When a free-standing 2D crystal of monoclinic NbS$_{2}$Br$_{2}$ [C2/m, #12] (number of layers: 3) is calculated with MVS, the conduction band minimum below the vacuum level is 4.12 eV.
We ran r2SCAN+D3(BJ) on a free-standing 2D crystal of monoclinic Pt$_{3}$Sn$_{2}$SeS$_{9}$ [Cm, #8] (thickness 1 layer) (remark: doubtful) and found that its conduction band minimum below the vacuum level is 4.87 eV.
When the (11$\bar{2}$0) face of hexagonal Ba$_{2}$AuCuAs$_{2}$ [P$\bar{6}$m2, #187] (thickness t = 8.8 Å) is calculated with PBEsol, the conduction band minimum below the vacuum level is 2.80 eV.
When the (100) face of tetragonal Li$_{2}$BaSiTe$_{4}$ [I$\bar{4}$2m, #121] (thickness t = 3.7 Å) is calculated with r²SCAN, the conduction band minimum below the vacuum level is 3.51 eV.
We ran HSE12s on the (010) face of orthorhombic lithium peroxide [Pnma, #62] (thickness t = 9.8 Å) and found that its conduction band minimum below the vacuum level is 1.85 eV.
We ran HSEsol on the (11-20) surface of ScInAl2N4 [P3m1] (8.3 Å film) and found that its conduction band minimum below the vacuum level is 2.96 eV.
When the (001) face of tetragonal lithium oxide [P4$_{2}$/mnm, #136] (thickness t = 9.2 Å) is calculated with HSE06, the conduction band minimum below the vacuum level is 1.37 eV.
We ran HSE06 on the (110) face of tetragonal K$_{2}$CuO$_{2}$ [I4/mmm, #139] (thickness t = 10.9 Å) and found that its conduction band minimum below the vacuum level is 2.87 eV.
We ran OFR2 on the (11-20) surface of RbNbCl6 [R-3m] (14.4 Å film) and found that its conduction band minimum below the vacuum level is 5.10 eV.
We ran r²SCAN on the (11$\bar{2}$0) face of trigonal ordered In$_{0.75}$Al$_{0.25}$As$_{0.5}$Sb$_{0.5}$ [P3m1, #156] (thickness t = 10.9 Å) and found that its conduction band minimum below the vacuum level is 3.88 eV.
When the (010) surface of Li2TlCl3 [Immm] (7.7 Å film) is calculated with PBEsol, the conduction band minimum below the vacuum level is 2.94 eV.
We ran WC on the (010) face of orthorhombic Cu$_{2}$SnTe$_{3}$ [Imm2, #44] (thickness t = 6.4 Å) and found that its conduction band minimum below the vacuum level is 4.59 eV.
When the (11$\bar{2}$0) face of rhombohedral HgGa$_{4}$As$_{4}$S [R3m, #160] (thickness t = 6.0 Å) is calculated with HSEsol, the conduction band minimum below the vacuum level is 4.49 eV.
When the (100) face of monoclinic strontium selenite [P2$_{1}$/m, #11] (thickness t = 16.9 Å) is calculated with HSE06, the conduction band minimum below the vacuum level is 0.73 eV.
We ran r²SCAN on Te on the S site (site 1 of 3) in a sheet of ordered HfPtS$_{1.5}$Se$_{2.5}$ (1 out of 9) and found that its conduction band minimum below the vacuum level is 5.01 eV.
We ran vdW-DF-cx on the (100) face of monoclinic ordered YSc$_{1.5}$Ga$_{0.5}$N$_{3}$ [C2/m, #12] (thickness t = 6.9 Å) and found that its conduction band minimum below the vacuum level is 2.07 eV.